Within r²SCAN+rVV10, an ultrathin sheet of CrHfS2Te2 (No. 10) (2L) is found to have a DOS near EF (about ±0.2 eV) of 0.347 states/eV per atom, a spin polarization near the Fermi level of 49.46 % and a largest local spin magnetic moment μ_spin of 2.941 Bohr magnetons.